formula; space group; case; method; result
TaNb5Sb6; Cm; -; r²SCAN; "length of lattice vector a 12.81 angstrom; b 3.718 angstrom; lattice parameter c 11.20 angstrom; volumetric mass density 8.959 g/cm^3; mean distance to the closest neighbouring atom 2.794 angstrom; lattice angle β of the conventional cell 107.0 deg"
Mn3FeNi4; P4/mmm; -2% biaxial strain in the (001) plane; GGA-PBEsol; "length of lattice vector a 2.644 angstrom; lattice parameter c 13.16 angstrom; volumetric mass density 8.225 g/cm^3; mean distance to the closest neighbouring atom 2.486 angstrom; shortest bond length from Ni to its first coordination sphere 2.472 angstrom; distance from nickel to the furthest atom in its first coordination sphere 2.644 angstrom"